Within DFT (r2SCAN), a neutral S-on-Ge antisite in Y8Ge3PS4 (R-3m) (32-atom cell) is found to have a mean outward displacement of first-shell atoms from the defect site of 0.013 Å and a largest host-atom relaxation distance of 0.040 Å. Within DFT (r2SCAN), the Pb_Sn⁰ defect (site 1 of 2) in Sn₃PbSe₄ (Cmmm) (32 atoms per supercell) is found to have a calculated HOMO-LUMO energy gap ΔEHL of 0.000 eV.